Computed values

GeSb<sub>3</sub> (space group No. 166) | DFT-r2SCAN (remark: without LO-TO splitting) | highest-frequency Γ mode without LO–TO splitting: 166 cm^-1
Rb2TlGaSe6 (space group Cm), on the lattice of K2TlGaSe6 | DFT-r2SCAN (remark: without LO-TO splitting) | highest-frequency Γ mode without LO–TO splitting: 207 cm^-1